1. Cs2LiBiBr6 [Fm-3m], +1% uniaxial strain along [111], other dimensions held: PBEsol mean electronic relative permittivity 3.970, long-wavelength refractive index (mean over directions) 1.992, birefringence (extraordinary less ordinary index) -0.002
2. trigonal ZnCdO2 [P3m1, #156], -2% uniaxial deformation along [0001]: PBEsol theoretical band gap 0.00 eV
3. trigonal SnTiS3Se [P3m1, #156]: HSE06 theoretical band gap 0.79 eV
4. CoNiAl2 [Cmcm], +1% biaxial strain in the (001) plane: PBE net moment 0.12 μB per atom